DFT results

| compound | case | method | remark | maximum ALD window temperature in a 50–400 °C scan [°C] |
|---|---|---|---|---|
| thermal atomic layer deposition of iridium on the Ir(111) surface from Ir(EtCp)(cod) followed by O₂ and then H₂ | doses: 10 Pa for 2 s then 100 Pa for 10 s then 100 Pa for 10 s, with 5 s purges, cod: 1,5-cyclooctadiene | a mean-field microkinetic model on r²SCAN+rVV10//rev-vdW-DF2 (worse than guessing on published processes) | this model missed its lab check; the model has no sink for the precursor's carbon, so any that stays limits growth; no sign that the precursor is stable | 400 |
| ABC-type thermal ALD of Rh on Rh(111) (A = Rh(C2H4)2Cp, B = O₂, C = NH₃) | doses: 10 Pa for 2 s then 100 Pa for 10 s then 100 Pa for 10 s, with 5 s purges | a mean-field microkinetic model on rev-vdW-DF2 (worse than guessing on published processes) | this model missed its lab check; the model has no sink for the precursor's carbon, so any that stays limits growth; no sign that the precursor is stable; the precursor may go on decomposing, so the real window may end far lower; the film may be impure | 400 |
| Mo-on-Mo(110) thermal ALD with bis(η5-cyclopentadienyl)dihydridomolybdenum dosed before O₃ in each cycle | doses: 10 Pa for 2 s then 100 Pa for 10 s, with 5 s purges | a mean-field microkinetic model on rev-vdW-DF2 (worse than guessing on published processes) | this model missed its lab check; the model has no sink for the precursor's carbon, so any that stays limits growth; no sign that the precursor is stable; saturation is unsure, as dense layers rebuild the surface; rests on which adsorbates are assumed to crowd each other; the precursor may go on decomposing, so the real window may end far lower; the film may be impure | 400 |
| Ru thermal ALD on a substrate of Ru(0001) (pulse sequence: Ru(1,5-COD)(CO)₃, O₂, CH₃OH) | doses: 10 Pa for 2 s then 100 Pa for 10 s then 100 Pa for 10 s, with 5 s purges, cod: 1,5-cyclooctadiene | a mean-field microkinetic model on rev-vdW-DF2 (worse than guessing on published processes) | this model missed its lab check; the model has no sink for the precursor's carbon, so any that stays limits growth; no sign that the precursor is stable; rests on which adsorbates are assumed to crowd each other; the precursor may go on decomposing, so the real window may end far lower; the film may be impure | 400 |